DFT results

BaTc2F11 (space group I4/mcm) by r²SCAN -> formation energy per atom -2.79 eV/atom
C26H34Cl2N6O4 (space group P-1) by r²SCAN+rVV10 -> formation energy per atom -0.27 eV/atom
Mg₄Pd₂PtAu (space group R-3m) by r²SCAN -> formation energy per atom -0.74 eV/atom
KRhTeO₆ (space group P312) by r²SCAN -> formation energy per atom -1.12 eV/atom
CuAu₈Sn₂ (space group Immm) by r²SCAN -> formation energy per atom -0.02 eV/atom
BaAu₄In (space group C2/m) by r²SCAN -> formation energy per atom -0.51 eV/atom
Sr₂In₃Ga (space group Cm) by r²SCAN -> formation energy per atom -0.57 eV/atom
RuMo₂Se₄ (space group P1) by r²SCAN -> formation energy per atom -0.63 eV/atom
Sc₃NbN₄ (space group Cmmm) by r²SCAN -> formation energy per atom -1.98 eV/atom
MgPtAu (space group Cmcm) by r²SCAN -> formation energy per atom -0.57 eV/atom
ScHf₃ (space group Pmmn) by r²SCAN -> formation energy per atom 0.01 eV/atom
Rh4ZnIn3 (space group P4/mmm) by r²SCAN -> formation energy per atom -0.52 eV/atom
NaNbAs₂O₇ (space group P1) by r²SCAN -> formation energy per atom -1.94 eV/atom
Rb2Al2As2O7 (space group P-3m1) by r²SCAN -> formation energy per atom -2.32 eV/atom
K3Dy3PaS8 (space group R-3m) by r²SCAN+rVV10 -> formation energy per atom -2.13 eV/atom
CaLa₅P₆ (space group C2/m) by r²SCAN+rVV10 -> formation energy per atom -1.67 eV/atom
SrPt₂SnSi (space group P4/nmm) by r²SCAN -> formation energy per atom -0.93 eV/atom
Na₃Ga₃VO₈ (space group C2/m) by r²SCAN+U -> formation energy per atom -2.17 eV/atom
C₆H₅NO₂S₃ (space group P2₁/c) by r²SCAN+rVV10 -> formation energy per atom -0.20 eV/atom
La₂Ir₃GaGe₄ (space group P-4m2) by r²SCAN -> formation energy per atom -0.76 eV/atom
La2CuPdO6 (space group P21/c) by r²SCAN -> formation energy per atom -2.23 eV/atom
ZrPdAl₂ (space group Cmcm) by r²SCAN -> formation energy per atom -0.76 eV/atom
Ni₅RhGe₂ (space group Pbam) by r²SCAN -> formation energy per atom -0.24 eV/atom
Fr₂NaRhF₆ (space group Fm-3m) by r²SCAN -> formation energy per atom -2.59 eV/atom
CaWON₂ (space group P1) by r²SCAN -> formation energy per atom -1.52 eV/atom
SrTh₂Se₅ (space group P2₁/c) by r²SCAN+rVV10 -> formation energy per atom -2.15 eV/atom
CuSi (space group Immm) by r²SCAN -> formation energy per atom 0.08 eV/atom
Gd₂USe₅ (space group Pnma) by r²SCAN -> formation energy per atom -1.91 eV/atom
CsRb2Au3Sb2 (space group R-3m) by r²SCAN+rVV10 -> formation energy per atom -0.54 eV/atom
Ga₂SiO₄F₂ (space group Pnma) by r²SCAN -> formation energy per atom -2.65 eV/atom
Ba₂AuSe (space group Pmmn) by r²SCAN+rVV10 -> formation energy per atom -1.48 eV/atom
Ca5Au10Cd2 (space group Cmce) by r²SCAN -> formation energy per atom -0.71 eV/atom